Simulation summary

r2SCAN+rVV10 predicts that the (14-50) surface plane of Be₆I₁₃K (space group R-3, no. 148) (remark: perhaps lowered by a distortion) has a surface energy of 0.21 J/m². r²SCAN gives the (311) surface of ScCuSb (space group F-43m) a surface energy of 0.94 J/m². r2SCAN+rVV10 gives the (40-1) surface plane of S₂Sr₃Te (space group C2/m, no. 12) a surface energy of 0.65 J/m². r²SCAN gives the (111) surface plane of N₃O₂P₂Sc (space group P2₁/c, no. 14) a surface energy of 1.54 J/m².